[r2SCAN+SOC] IrSn₂ in Fm3̄m, cubic, Pd replacing Sn (Pd_Sn), site fraction 1/16: ΔE_sub = 0.62 eV
[r2SCAN+SOC] MgGa3 in Pm-3m, (111) surface, 4.8 Å film (remark: doubtful: the k-mesh, or the interpolation on it, may be too coarse): DOS within ~0.2 eV of E_F = 0.404 states/eV per atom
[DFT (LDA)] Sc₃Ga(101̄0) slab in P6₃/mmc, hexagonal, film thickness 10.7 Å (remark: doubtful: it includes the strain energy of another functional's geometry): γ_surf = 1.50 J/m^2
[HISS+SOC] Nb3Ni5Sb5 in C2, (100) surface, 13.8 Å film (remark: doubtful: it includes the strain energy of another functional's geometry): γ_surf = 1.83 J/m^2
[DFT (r2SCAN)] LuNbO4 in C2/m, (110) surface, 11.3 Å film: electron affinity (EA) = 2.75 eV
[HISS] InGa₅Se₅S in Cm, monoclinic, sheet, 2L (remark: doubtful): electron affinity (EA) = 3.48 eV
[r2SCAN0] ordered CaBiO₂I₀.₂₅Br₀.₇₅ in Cm, monoclinic: calculated VBM–CBM gap = 5.23 eV
[HSE03] Ru₃GaAl₂(010) slab in Cmmm, orthorhombic, film thickness 12.6 Å: work function = 4.85 eV